Within LAK, zinc-blende Si0.5Ge0.5 (space group F-43m, No. 216) is found to have a VRH Poisson's ratio of 0.181, a H_V (empirical estimate) of 9.882 GPa, an aggregate compressional wave velocity V_P of 6.673 km/s, a S-wave velocity of the polycrystalline material of 4.164 km/s and a θ_D^el of 486.3 K. Within PBE+SOC, rock-salt hafnium monocarbide is found to have a VRH Poisson's ratio of 0.191, an aggregate compressional wave velocity V_P of 6.160 km/s, a S-wave velocity of the polycrystalline material of 3.806 km/s and a θ_D^el of 537.9 K. When it is measured, the Poisson's ratio is 0.18 (298 K) and the Debye temperature is 553 K (from elastic constants, per gram-atom of alloy).